Simulation summary

La2HfO5 [C2/c] by r²SCAN -> formation enthalpy -3.7 eV per atom
HgLu2O4 [C2/m] by r²SCAN -> formation enthalpy -2.9 eV per atom
Ba3BN3 [P4/mmm] by r²SCAN -> formation enthalpy -1.0 eV per atom
MnLi3Na3Cl8 [R-3m] by r²SCAN+U -> formation enthalpy -2.0 eV per atom
BiAlO3 [P4mm] by r²SCAN -> formation enthalpy -2.3 eV per atom
AlZn2MgLa [I-4m2] by r²SCAN -> formation enthalpy -0.4 eV per atom
InZnSc6 [P4/mmm] by r²SCAN -> formation enthalpy -0.2 eV per atom
Ag3Sc3Ge2Si [P-62m] by r²SCAN -> formation enthalpy -0.6 eV per atom
PdZnP2O7 [Imma] by r²SCAN -> formation enthalpy -1.9 eV per atom
OsZrNa2O6 [Fm-3m] by r²SCAN -> formation enthalpy -2.2 eV per atom
Ca4BiS2 [Cmcm] by r²SCAN+rVV10 -> formation enthalpy -1.7 eV per atom
YYbSe3 [Cmcm] by r²SCAN+rVV10 -> formation enthalpy -2.0 eV per atom
GaRhRuV [F-43m] by r²SCAN -> formation enthalpy -0.5 eV per atom
Ir4FeTi5 [P4/mmm] by r²SCAN -> formation enthalpy -0.8 eV per atom
MgInAl [C2/m] by r²SCAN -> formation enthalpy 0.0 eV per atom
CuZrMg [I4mm] by r²SCAN -> formation enthalpy 0.0 eV per atom
NiScB2 [Pnma] by r²SCAN -> formation enthalpy -0.7 eV per atom
AlCr3V4 [P4/mmm] by r²SCAN -> formation enthalpy 0.0 eV per atom
ScAgTl2Cl6 [I4/m] by r²SCAN+rVV10 -> formation enthalpy -1.7 eV per atom
WTi2Mg [P4/mmm] by r²SCAN -> formation enthalpy 0.1 eV per atom
Tl2LiPSe4 [I-4] by r²SCAN+rVV10 -> formation enthalpy -0.5 eV per atom
NaAsF4 [P21/c] by r²SCAN+rVV10 -> formation enthalpy -2.5 eV per atom
NH4(HF)7F [P21/c] by r²SCAN+rVV10 -> formation enthalpy -1.5 eV per atom
UPa3K4Se8 [R-3m] by r²SCAN+rVV10 -> formation enthalpy -1.6 eV per atom